First-principles data

Calculations on Ra₃AcB₃O₉ in R-3 with DFT-r2SCAN yield a ΔH_f of -3.05 eV atom⁻¹.
Calculations on Zn₁₃Ba in Fm-3c with DFT-r2SCAN yield a ΔH_f of -0.22 eV atom⁻¹.
Calculations on the (11-23) surface of HfZr5N8 in R-3m with DFT-r2SCAN yield a specific surface energy of 1.85 J/m^2.
Calculations on the (10-14) face of rhenium triboride in P6₃/mmc with DFT-r2SCAN yield a specific surface energy of 2.15 J/m^2.
With Boltzmann equation in PET-MAD, on a structure that the potential relaxed and DFT didn't, we obtain for SnZn₂CsP₃ in Ama2 (temperature: 300) a mean phonon thermal conductivity κ_ph at room temperature from the Peierls-Boltzmann equation with a learned interatomic potential of 5.78 W/(m K), a BTE-calculated κ_latt in the direction of easiest heat flow at room temperature (ML interatomic potential) of 5.93 W/(m K), a lattice thermal conductivity along the least conductive direction at room temperature (BTE, machine-learned potential) of 5.59 W/(m K), a κ_ph anisotropy ratio (max/min, 300 K, MLFF + BTE) of 1.06, a Tr(κ_L)/3 of the isotope-pure crystal at room temperature from the phonon Boltzmann equation with an ML interatomic potential of 5.85 W/(m K) and an average phonon broadening relative to mode frequency at room temperature from the BTE with a machine-learning force field of 1.41 %.
Calculations on VN in I4/mmm with DFT-r2SCAN yield a total magnetic moment per atom of 0.00 Bohr magnetons per atom.
Calculations on CuAu-type GaInAs₂ with r²SCAN+rVV10 yield a total magnetic moment per atom of 0.00 Bohr magnetons per atom.
Calculations on MnSi3P5 in P1 with r²SCAN, of the electrons alone, at long wavelengths yield a birefringence of 0.403 and a refractive index of 4.100.
With DFT-r2SCAN, we obtain for the (20-21) face of InRhZr in P-62m a specific surface energy of 1.57 J/m^2.
With ensemble Monte Carlo (on r²SCAN's valleys corrected by HSE06), we obtain for YCa₂AsSe₂ in Immm (bands: hse06, direction: fastest, kelvin: 300, field: 100, length: 50) an electron drift velocity v_d at E = 100 kV/cm of 1.13 10⁷ cm/s, an average carrier energy for electrons under a 100 kV/cm applied field of 0.315 eV, an average electron velocity over the first 50 nm at 100 kV/cm of 1.06 10⁷ cm/s and an electron mobility parallel to the electric field (Monte Carlo) of 150 cm2/V·s.
With DFT-r2SCAN, we obtain for the (100) face of RuMgN₂ in Pna2₁ a specific surface energy of 1.07 J/m^2.
With Boltzmann transport with scattering in proportion to the density of states (r²SCAN's bands fitted to HSE06's, with spin-orbit coupling), we obtain for In₃S₂ in C2/m (temperature: 900, bands: hse06) a thermopower of the undoped material at 900 K with DOS-proportional scattering of -213 uV/K.
Calculations on Bi₃SbAs₂ in Cm with r²SCAN, intrinsic part, bands filled at 300 K yield a spin Hall conductivity (r2SCAN) of 458 ħ/e S/cm and a r²SCAN intrinsic SHC for a spin current polarized along its flow direction of 338 ħ/e S/cm.
Calculations on YZrN2 in P63/mmc with r²SCAN+rVV10 yield a modulus of elasticity in shear of 132 GPa and an elastic modulus of 329 GPa.
Calculations on the (100) face of AlGaBeO₄ in Pnma with DFT-r2SCAN yield an IP of 6.24 eV.
Calculations on TaSc₃N₄ in P6₃/mmc with DFT-r2SCAN yield a crystal density of 7.03 g/cm3, an energy relative to competing phases of 6 meV/atom, a cohesive energy E_c of 6.91 eV atom⁻¹ and a density of states at the Fermi energy of 0.06 per eV per atom.